Crystal	Symmetry	System	Method	FWHM at room temperature of the luminescence from hole capture by a centre of charge -1 [eV]
Au<sub>2</sub>Sr<sub>4</sub>BaO<sub>8</sub>	I4/mmm	nitrogen on the oxygen site (N<sub>O</sub>)	r2SCAN with HSE06 band edges	0.49